Fe3Ga2(11-20) surface (R-3m, No. 166), 4.0 Å thick film / HSE06 hybrid DFT (remark: doubtful: it includes the strain energy of another functional's geometry) / surface energy σ 1.2 J/m²
Pt3Sb2 (Ibam, No. 72) / rev-vdW-DF2 / density of electronic states g(E) within roughly 0.2 eV on either side of the Fermi level 0.308 states/eV per atom
PtPd5Ag4(110) surface (P4/mmm, No. 123), 7.9 Å thick film / HSE12s / density of electronic states g(E) within roughly 0.2 eV on either side of the Fermi level 0.424 states/eV per atom
Rb2CaSn2Se4(010) surface (C2/m, No. 12), 8.3 Å thick film / HSE06 hybrid DFT / IP 4.5 eV
Ti3Sb(111) surface (Pm-3m, No. 221), 9.5 Å thick film / DFT-LDA / workfunction 4.3 eV
Au8Ge(110) surface (I4/mmm, No. 139), 18.5 Å thick film / DFT (PBEsol) / theoretical bandgap energy 0.0 eV
Be2Hf(11-20) surface (P6/mmm, No. 191), 9.4 Å thick film / TM / workfunction 4.3 eV
In3GaAs4 (Cm, No. 8), substitutional Pb on the Ga site (site 1 of 2), sublattice concentration 1/6 / r2SCAN meta-GGA (remark: doubtful) / total spin magnetic moment of the cell 0.375 μB / largest local magnetic moment (spin contribution) 0.053 μB
ErPd2Sn, (110) film, about 9 Å thick, with La for the outermost Er / DFT (PBEsol) / average nearest-neighbor distance 2.783 angstrom / height difference Δz between the highest and lowest atoms 8.138 angstrom / nearest-neighbour distance from a substitution site to the rest of the slab 2.906 angstrom
MgSnAt4 (C2/m, No. 12), two-dimensional crystal, 1 ML / DFT-LDA / formation energy -0.7 eV atom⁻¹
KLi2LuSb2 (C2/m, No. 12) / PET-OMat-S (machine-learned potential) / volume per atom 27 Å³/atom
Rb3As2 (C2/c), (110) surface, 18.9 Å film / DFT (PBEsol) / density of electronic states g(E) within roughly 0.2 eV on either side of the Fermi level 0.929 states/eV per atom